Crystal, Space group, Case, Functional, Result
TaWIr2, No. 123, -, DFT (r2SCAN), interband contribution to ε2 at 0.5 eV 24; interband contribution to ε2 at 0.75 eV 16; interband contribution to ε2 at 1 eV 12; interband contribution to ε2 at 1.25 eV 12; interband contribution to ε2 at 1.5 eV 14; interband contribution to ε2 at 2 eV 22
C12H13ClN2O3, No. 4, -, r2SCAN+rVV10, avg. Bader vol. (C) 9.2 Å3; avg. Bader vol. (H) 6.8 Å3; avg. Bader vol. (O) 14.8 Å3; avg. Bader vol. (N) 11.3 Å3; avg. Bader vol. (Cl) 28.6 Å3
PdAuV2S4, No. 164, -, DFT (r2SCAN), minimum Pd–S interatomic distance 2.28 Å; minimum V–S interatomic distance 2.33 Å; minimum Au–S interatomic distance 2.34 Å
SrNiRu2O8, No. 12, -, hybrid DFT (HSE06), calculated minimum vertical gap between the valence and conduction bands 2.13 eV
Y5Rh2Sb, No. 140, Mössbauer hyperfine parameters of 121Sb, DFT (r2SCAN), Sb isomer shift relative to InSb 1.62 mm/s; quadrupole coupling eQV_zz at the Sb site 0.31 mm/s; electric field gradient Vzz at Sb -0.70 ×10²¹ V/m²; antimony electric field gradient (EFG) asymmetry parameter 0.00
C5H8O4, No. 15, -, hybrid DFT (HSE06), calculated electronic band gap 6.82 eV
Ba2InSbSe5, Cmc21, 121Sb Mössbauer spectrum, r2SCAN+rVV10, Sb isomer shift relative to InSb -7.42 mm/s; quadrupole coupling eQV_zz at the Sb site 5.93 mm/s; electric field gradient Vzz at Sb -13.5 ×10²¹ V/m²; antimony electric field gradient (EFG) asymmetry parameter 0.08
Ba2CaCuMn2F14, No. 15, -, r2SCAN+U, site-projected magnetic moment of Cu -0.79 μ_B; site-projected magnetic moment of Mn 3.25 μ_B
Rh5ZnAl4, No. 123, -, DFT (r2SCAN), interband contribution to ε2 at 3 eV 13; interband contribution to ε2 at 5 eV 4.7
WMo3Fe8, No. 156, -, DFT (r2SCAN), ΔEf 0.14 eV/atom
C12H8CdN2O5, No. 2, -, r2SCAN+rVV10, splitting of the top two valence bands 0.04 eV
Rb2(OH)I, No. 11, -, r2SCAN+rVV10 shifted to the HSE06 gap, direct-transition absorption onset at α = 1 × 10⁴ cm⁻¹ 4.70 eV; calculated absorption onset relative to the band gap 0.11 eV; direct-transition absorption onset at α = 10 × 10⁴ cm⁻¹ 5.94 eV; α_dir(589 nm) 0.00 per μm; ideal PCE at 0.5 μm absorber thickness (direct transitions only) 0.0 %
PbCm2Si2S8, Cc, -, DFT (r2SCAN), Pb 6s PDOS per atom integrated over occupied states 2.0; centre of gravity of the occupied Pb 6s states with respect to the top of the valence band -6.73 eV; Pb 6p PDOS per atom integrated over occupied states 1.4; Cm 6d PDOS per atom integrated over occupied states 1.7; Cm 5f PDOS per atom integrated over occupied states 7.1; centroid of the occupied Cm 5f PDOS (VBM set to zero) -2.58 eV
LaIn2Sn, No. 123, -, DFT (r2SCAN), interband contribution to ε2 at 3 eV 10; interband contribution to ε2 at 5 eV 7.7
nickel tetrafluoride, No. 12, -, r2SCAN+U+rVV10, average net Bader charge per Ni atom 1.48 e; average net Bader charge per F atom -0.37 e
Ho3Ir3Ga8, No. 71, -, DFT (r2SCAN), PDOS(EF) of holmium 5d orbitals per eV per atom of Ho 0.54; PDOS(EF) of iridium 5d orbitals per eV per atom of Ir 0.49; PDOS(EF) of gallium 4s orbitals per eV per atom of Ga 0.029; PDOS(EF) of gallium 4p orbitals per eV per atom of Ga 0.29